{"formula": "A-lanthana", "case": "C incorporated on the O sublattice (CO), spin-polarized, total moment 1 μB at charge state +3 and 2 μB at charge state +2, not the lowest-energy structure but a metastable one at charge state +2", "xc": "HSE", "remark": "one charge is never the lowest (negative U); a lower electronic state was found; the host also self-traps holes; such energies were too low in their lab check", "vertical transition energy for radiative hole capture, initial charge state +2 [eV]": 2.91, "vertical photoionisation energy for hole release from charge state +3 [eV]": 5.14}